Within PET-MAD-S 1.6+D3(BJ) (machine-learned potential), AuNa4RbP2 (space group R-3m, No. 166) is found to have a bulk modulus B of 23 GPa.

Within SevenNet-0 (machine-learned potential), LuNi4In (space group F-43m) (remark: without LO-TO splitting) is found to have a highest optical phonon frequency at Γ of 275 cm⁻¹.

Within SevenNet-0 (machine-learned potential), In2Zn2CdO6 (space group R3m, No. 160) ((11-20)-plane biaxial strain: -3%) is found to have a softest optical mode frequency at q = 0 (negative if unstable) of 40.39 cm⁻¹.

VK2Br3F (space group Immm, No. 71) was studied in PET-OMat-S (machine-learned potential) (remark: not the ground state), where its bulk modulus B equals 24 GPa.

Within MACE-MPA-0 (machine-learned potential), Mo8Pd (space group I4/mmm) (on the lattice of Nb8Pd) is found to have a softest optical mode frequency at q = 0 (negative if unstable) of -41.32 cm⁻¹.

Al2HgZnSr (space group Cmcm, No. 63) was studied in HSE06, where its theoretical band gap equals 0.00 eV.

Al4W2Nb5Ti (space group I4mm, No. 107) was studied in r²SCAN, where its V/N equals 16.6 Å³/atom.

Within AM05, Nb2SrCa2BaO9 (space group P-3m1, No. 164) (remark: doubtful: the cell and its end members may not have kept one structure) is found to have an enthalpy of mixing ΔH_mix from the P-3m1 end members Ba3SrNb2O9 and Ca3SrNb2O9 of -5.847 meV atom⁻¹.

ZnRh2Hf (space group I4/mmm, No. 139) (lattice fixed to that of TaRh2Zn) was studied in HSE06, where its softest optical mode frequency at q = 0 (negative if unstable) equals 147.6 cm⁻¹.

Within optPBE-vdW, AlB2N3 (space group P3m1) (+0.5% uniaxial strain along [11-20]) is found to have a theoretical band gap of 3.25 eV.

Within r2SCAN-L, InAgCa2 (space group P4/mmm, No. 123) is found to have a V/N of 26.8 Å³/atom.

HfTiAu2 (space group P4mm) was studied in HSE12, where its theoretical band gap equals 0.00 eV.

Ti3S (space group R-3c, No. 167) was studied in r²SCAN, where its unit-cell parameter a equals 5.434 Å, its c-axis lattice parameter equals 15.99 Å, its calculated density equals 4.280 g/cm3 and its avg. NN distance rNN equals 2.303 Å.

Within GGA-PBEsol, La6MnZnN2 (space group I4/mmm) is found to have a net magnetic moment μ of 0.34 μ_B/atom.

SnSi4 (space group C2/m) was studied in GW (G₀W₀@r2SCAN), where its theoretical band gap equals 0.72 eV.

PbSi3Ge4 (space group R3m) (-0.75% biaxial strain in the (0001) plane) was studied in r²SCAN, where its V/N equals 23.4 Å³/atom.